{"formula": "As2Fe2Mg", "sg": "P4_2/nmc, tetragonal", "xc": "r2SCAN", "volume [Å3/atom]": 19.9}